{"formula": "α-cristobalite SiO2(101) surface with 4.9 single silanol groups per nm²", "case": "band of the Si-O stretch of OH bonded to Si (mixed with the motion of the slab's own bonds; 3 modes per cell) at the reacting site after the step Mo(CO)6 → Mo(CO)5* + CO, computational cell 1.6 nm² in area", "xc": "PBEsol", "remark": "the product may have lower forms", "mean internuclear distance r of the bonds taking part in the stretch [Å]": 1.631}